Simulation summary

At the RPBE level, antimony diffusion in the Rh lattice (remark: the same calculation in r2SCAN missed its lab check) shows a relative stability of substitutional Sb (energy above the lowest-energy Sb state there) of 0.00 eV and an energy of the Sb_Rh–v_Rh pair above the most favourable Sb configuration there of 1.30 eV.